Within r²SCAN+rVV10, the reaction O-H* + O-Ti(OMe)3* → (O)2Ti(OMe)2* + MeOH (later ligand exchange; following O-H* + Ti(OMe)4 → O-Ti(OMe)3* + MeOH; the grafted Ti is bonded to one O and one OH of the surface) on hydroxylated anatase TiO2(001), with 4.7 terminal OH per nm² (1.28 nm² cell) is found to have a qB(reacting H, TS) of 0.64 e and a qB(reacting Ti, TS) of 2.31 e.